{"formula": "Pb5SSe2Te2", "sg": "R-3m", "case": "R-3m order with 43% unlike pairs", "xc": "GFN1-xTB (tight binding)", "E_rel (reference: R-3m ordering, 29% unlike pairs) [meV atom⁻¹]": -2.944}